1. Sr3YSe4 (space group Cmmm): r2SCAN+rVV10 hyperbolic spectral bandwidth Δ(ħω) 0.00 eV, avg. Im ε_inter for λ from 800 to 2500 nm 0.76